We ran ωB97M-V/C-PCM//B3LYP-D4 with no outer waters on the aqueous equilibrium [AsO2(OH)2]⁻ + C6H6O2 ⇌ [As(C6H4O2)(OH)4]⁻ (ligand, in any protonation state: catecholate) (remark: not checked against measurements, and ωB97M-V/SMD's mean absolute error on binding constants is 8.1 log units) and found that its log_10 K (25 °C) is 3.3.

We ran ωB97M-V/SMD//B3LYP-D4 with 12 explicit outer waters on the formation of [Ge(C2O4)(OH)4]²⁻ and 2 H2O from [Ge(OH)6]²⁻ and C2H2O4 in aqueous solution (ligand, in any protonation state: oxalate) (remark: not checked against measurements, and ωB97M-V/SMD's mean absolute error on binding constants is 1.8 log units) and found that its log_10 K (25 °C) is 16.6 and its standard free energy of reaction (ΔG°_r, 25 °C) is -94.9 kJ mol⁻¹.

We ran ωB97M-V/SMD//B3LYP-D4 with 12 explicit outer waters on the aqueous ligand substitution [Si(C2H4NO2)(OH)3] + C2H5NO2 → [Si(C2H4NO2)2(OH)2] + H2O (ligand, in any protonation state: glycinate) (remark: not checked against measurements, and ωB97M-V/SMD's mean absolute error on binding constants is 1.8 log units) and found that its log_10 K (25 °C) is 1.2 and its standard free energy of reaction (ΔG°_r, 25 °C) is -6.8 kJ mol⁻¹.

We ran r2SCAN-D4/SMD//B3LYP-D4 with 12 explicit outer waters on Ti(OH)4(H2O)2(aq) + H⁺ + NO3⁻ = TiO(NO3)(OH)(H2O)3(aq) + H2O (ligand, in any protonation state: nitrate) (remark: not checked against measurements, and ωB97M-V/SMD's mean absolute error on binding constants is 1.8 log units) and found that its log_10 K (25 °C) is 2.2.

When the aqueous ligand exchange reaction [Si(C2H4NO2)(OH)5]²⁻ + C2H5NO2 → [Si(C2H4NO2)2(OH)4]²⁻ + H2O (ligand, in any protonation state: glycinate) is calculated with LC-ωPBE-D3(BJ)/SMD//B3LYP-D4 with no outer waters (remark: not checked against measurements, and ωB97M-V/SMD's mean absolute error on binding constants is 8.1 log units), the log_10 K (25 °C) is 3.3.

We ran r2SCAN-D4/SMD//B3LYP-D4 with 12 explicit outer waters on the aqueous equilibrium [Si(OH)4] + C6H8O7 ⇌ [Si(C6H6O7)(OH)2(H2O)] + H2O (ligand, in any protonation state: citrate) (remark: not checked against measurements, and ωB97M-V/SMD's mean absolute error on binding constants is 1.8 log units) and found that its log_10 K (25 °C) is -0.4.

When the aqueous equilibrium [MoOF4(OH)]⁻ + HF ⇌ [MoOF5]⁻ + H2O is calculated with ωB97M-V/C-PCM//B3LYP-D4 with no outer waters (remark: not checked against measurements, and ωB97M-V/SMD's mean absolute error on binding constants is 8.1 log units), the log_10 K (25 °C) is 2.1.

We ran PBE0-D3(BJ)/SMD//B3LYP-D4 with 12 explicit outer waters on the aqueous ligand exchange reaction [Sn(OH)6]²⁻ + HF → [SnF(OH)5]²⁻ + H2O (remark: not checked against measurements, and ωB97M-V/SMD's mean absolute error on binding constants is 1.8 log units) and found that its log_10 K (25 °C) is 6.4.

We ran ωB97M-V/SMD//B3LYP-D4 with no outer waters on the aqueous equilibrium [ReO2F2(OH)(H2O)] + HF ⇌ [ReO2F3(H2O)] + H2O (remark: not checked against measurements, and ωB97M-V/SMD's mean absolute error on binding constants is 8.1 log units) and found that its log_10 K (25 °C) is 0.6 and its standard free energy of reaction (ΔG°_r, 25 °C) is -3.4 kJ mol⁻¹.

When the reaction [Hf(OH)2(H2O)6]²⁺ + HF ⇌ [HfF(OH)(H2O)5]²⁺ + 2 H2O in aqueous solution is calculated with r2SCAN-D4/SMD//B3LYP-D4 with no outer waters (remark: not checked against measurements, and ωB97M-V/SMD's mean absolute error on binding constants is 8.1 log units), the log_10 K (25 °C) is 12.4.

When the reaction [Hf(OH)2(H2O)6]²⁺ + H4SiO4 ⇌ [Hf(H3SiO4)(OH)(H2O)5]²⁺ + 2 H2O in aqueous solution (ligand, in any protonation state: silicate) is calculated with PBE0-D3(BJ)/SMD//B3LYP-D4 with no outer waters (remark: not checked against measurements, and ωB97M-V/SMD's mean absolute error on binding constants is 8.1 log units), the log_10 K (25 °C) is 6.1.

When the aqueous ligand exchange reaction [WO2(C2H3O2)(OH)3]²⁻ + C2H4O2 → [WO2(C2H3O2)2(OH)2]²⁻ + H2O (ligand, in any protonation state: acetate) is calculated with ωB97M-V/SMD//B3LYP-D4 with 12 explicit outer waters (remark: not checked against measurements, and ωB97M-V/SMD's mean absolute error on binding constants is 1.8 log units), the log_10 K (25 °C) is 5.8 and the standard free energy of reaction (ΔG°_r, 25 °C) is -33.4 kJ mol⁻¹.

We ran PBE0-D3(BJ)/SMD//B3LYP-D4 with 12 explicit outer waters on the reaction of [TaO(OH)3(H2O)2] with C4H6O5 in water to give [Ta(C4H4O5)(OH)3(H2O)] and 2 H2O (ligand, in any protonation state: L-malate) (remark: not checked against measurements, and ωB97M-V/SMD's mean absolute error on binding constants is 1.8 log units) and found that its log_10 K (25 °C) is 7.7.

We ran DLPNO-CCSD(T)/CBS//B3LYP-D4 plus ωB97M-V/SMD solvation with no outer waters and a literature proton hydration energy on Ti(OH)4(H2O)2(aq) + H⁺ + H2PO2⁻ = Ti(H2PO2)(OH)3(H2O)2(aq) + H2O (ligand, in any protonation state: hypophosphite) (remark: not checked against measurements, and ωB97M-V/SMD's mean absolute error on binding constants is 8.1 log units) and found that its log_10 K (25 °C) is 12.8.

We ran ωB97M-V/SMD//B3LYP-D4 with no outer waters and a literature proton hydration energy on Zr(OH)4(H2O)2(aq) + H⁺ + H2PO2⁻ = Zr(H2PO2)(OH)3(H2O)2(aq) + H2O (ligand, in any protonation state: hypophosphite) (remark: not checked against measurements, and ωB97M-V/SMD's mean absolute error on binding constants is 8.1 log units) and found that its log_10 K (25 °C) is 11.8 and its standard free energy of reaction (ΔG°_r, 25 °C) is -67.1 kJ mol⁻¹.

We ran LC-ωPBE-D3(BJ)/SMD//B3LYP-D4 with no outer waters and a literature proton hydration energy on the aqueous equilibrium [TiO(OH)4]²⁻ + Cl⁻ + H⁺ ⇌ [TiO2Cl(OH)]²⁻ + 2 H2O (remark: not checked against measurements, and ωB97M-V/SMD's mean absolute error on binding constants is 8.1 log units) and found that its log_10 K (25 °C) is 12.4.

We ran DLPNO-CCSD(T)/CBS//B3LYP-D4 plus ωB97M-V/SMD solvation with no outer waters on the ligand-exchange equilibrium [SiO(OH)3]⁻ + C6H6O2 ⇌ [Si(C6H4O2)(OH)3]⁻ + H2O in water (ligand, in any protonation state: catecholate) (remark: not checked against measurements, and ωB97M-V/SMD's mean absolute error on binding constants is 8.1 log units) and found that its log_10 K (25 °C) is 6.3.

When the ligand-exchange equilibrium [TaO(OH)4(H2O)]⁻ + H2O2 ⇌ [Ta(O2)(OH)4(H2O)]⁻ + H2O in water (ligand, in any protonation state: peroxide) is calculated with PBE0-D3(BJ)/SMD//B3LYP-D4 with 12 explicit outer waters (remark: not checked against measurements, and ωB97M-V/SMD's mean absolute error on binding constants is 1.8 log units), the log_10 K (25 °C) is 6.7.

We ran DLPNO-CCSD(T)/CBS//B3LYP-D4 plus ωB97M-V/SMD solvation with no outer waters on the aqueous equilibrium [TaO(OH)3(H2O)2] + CH2O2 ⇌ [Ta(CHO2)(OH)4(H2O)] + H2O (ligand, in any protonation state: formate) (remark: not checked against measurements, and ωB97M-V/SMD's mean absolute error on binding constants is 8.1 log units) and found that its log_10 K (25 °C) is 0.2.

We ran LC-ωPBE-D3(BJ)/SMD//B3LYP-D4 with no outer waters on the aqueous ligand substitution [RuO(O2)(OH)2(H2O)] + H2O2 → [RuO(HO2)(O2)(OH)(H2O)] + H2O (ligand, in any protonation state: peroxide) (remark: not checked against measurements, and ωB97M-V/SMD's mean absolute error on binding constants is 8.1 log units; a ligand is largely a radical, so the oxidation state is only formal) and found that its log_10 K (25 °C) is 3.3.

We ran r2SCAN-D4/SMD//B3LYP-D4 with 12 explicit outer waters on the aqueous ligand substitution [As(OH)3] + C2H2O4 → [As(C2O4)(OH)(H2O)] + H2O (ligand, in any protonation state: oxalate) (remark: not checked against measurements, and ωB97M-V/SMD's mean absolute error on binding constants is 1.8 log units; a structure keeps a stray imaginary mode) and found that its log_10 K (25 °C) is -4.5.

We ran DLPNO-CCSD(T)/CBS//B3LYP-D4 plus ωB97M-V/SMD solvation with no outer waters on the aqueous ligand substitution [Zr(OH)4(H2O)2] + C3H6O3 → [Zr(C3H4O3)(OH)2(H2O)3] + H2O (ligand, in any protonation state: L-lactate) (remark: not checked against measurements, and ωB97M-V/SMD's mean absolute error on binding constants is 8.1 log units) and found that its log_10 K (25 °C) is 6.3.

When the aqueous equilibrium [SiO2(OH)2]²⁻ + C2H5NO2 + H2O ⇌ [Si(C2H4NO2)(OH)5]²⁻ (ligand, in any protonation state: glycinate) is calculated with PBE0-D3(BJ)/SMD//B3LYP-D4 with 12 explicit outer waters (remark: not checked against measurements, and ωB97M-V/SMD's mean absolute error on binding constants is 1.8 log units), the log_10 K (25 °C) is -11.2.

We ran DLPNO-CCSD(T)/CBS//B3LYP-D4 plus ωB97M-V/SMD solvation with no outer waters on the aqueous equilibrium [Si(OH)4] + C7H6O3 ⇌ [Si(C7H5O3)(OH)3] + H2O (ligand, in any protonation state: salicylate) (remark: not checked against measurements, and ωB97M-V/SMD's mean absolute error on binding constants is 8.1 log units) and found that its log_10 K (25 °C) is -3.0.

When the aqueous ligand exchange reaction [SiO2(OH)2]²⁻ + H4SiO4 → [SiO(H2SiO4)(OH)2]²⁻ + H2O (ligand, in any protonation state: silicate) is calculated with ωB97M-V/SMD//B3LYP-D4 with 12 explicit outer waters plus a DLPNO-CCSD(T) correction found without them (remark: not checked against measurements, and ωB97M-V/SMD's mean absolute error on binding constants is 1.8 log units), the log_10 K (25 °C) is 2.9.

When the aqueous equilibrium [WO3(OH)]⁻ + HF + H2O ⇌ [WO2F(OH)2(H2O)]⁻ is calculated with LC-ωPBE-D3(BJ)/SMD//B3LYP-D4 with no outer waters (remark: not checked against measurements, and ωB97M-V/SMD's mean absolute error on binding constants is 8.1 log units), the log_10 K (25 °C) is 5.2.

When the aqueous equilibrium [MoO2(OH)2(H2O)] + C4H6O5 ⇌ [MoO2(C4H4O5)(H2O)2] + H2O (ligand, in any protonation state: L-malate) is calculated with r2SCAN-D4/SMD//B3LYP-D4 with no outer waters (remark: not checked against measurements, and ωB97M-V/SMD's mean absolute error on binding constants is 8.1 log units), the log_10 K (25 °C) is 2.2.

We ran r2SCAN-D4/SMD//B3LYP-D4 with 12 explicit outer waters on the aqueous ligand substitution [Hf(C2O4)(OH)2(H2O)3] + C2H2O4 → [Hf(C2O4)2(H2O)4] + H2O (ligand, in any protonation state: oxalate) (remark: not checked against measurements, and ωB97M-V/SMD's mean absolute error on binding constants is 1.8 log units) and found that its log_10 K (25 °C) is 10.8.

When the aqueous equilibrium [Hf(OH)4(H2O)2] + H2O2 ⇌ [Hf(HO2)(OH)3(H2O)2] + H2O (ligand, in any protonation state: peroxide) is calculated with ωB97M-V/SMD//B3LYP-D4 with 12 explicit outer waters plus a DLPNO-CCSD(T) correction found without them (remark: not checked against measurements, and ωB97M-V/SMD's mean absolute error on binding constants is 1.8 log units), the log_10 K (25 °C) is 5.1.

We ran LC-ωPBE-D3(BJ)/SMD//B3LYP-D4 with no outer waters on the aqueous ligand exchange reaction [Hf(O2)(OH)4(H2O)]²⁻ + H2O2 → [Hf(HO2)(O2)(OH)3(H2O)]²⁻ + H2O (ligand, in any protonation state: peroxide) (remark: not checked against measurements, and ωB97M-V/SMD's mean absolute error on binding constants is 8.1 log units) and found that its log_10 K (25 °C) is 2.0.

We ran r2SCAN-D4/SMD//B3LYP-D4 with no outer waters on the reaction [VO2(H2O)4]⁺ + C6H6O2 ⇌ [VO(C6H5O2)(OH)(H2O)2]⁺ + 2 H2O in water (ligand, in any protonation state: catecholate) (remark: not checked against measurements, and ωB97M-V/SMD's mean absolute error on binding constants is 8.1 log units) and found that its log_10 K (25 °C) is 3.9.

When the aqueous ligand substitution [Sn(OH)4(H2O)2] + H3PO4 → [Sn(H2PO4)(OH)3(H2O)2] + H2O (ligand, in any protonation state: phosphate) is calculated with r2SCAN-D4/SMD//B3LYP-D4 with 12 explicit outer waters (remark: not checked against measurements, and ωB97M-V/SMD's mean absolute error on binding constants is 1.8 log units), the log_10 K (25 °C) is 0.8.